DFT results

With the RPA on a second structure type (on r²SCAN's orbitals), we obtain for antifluorite Li$_2$S [Fm$\bar{3}$m, #225] a ΔE$_{RPA}$ (rutile − this phase) of 116 meV per atom and a magnitude of the RPA total-energy difference relative to the rutile phase of 116 meV per atom.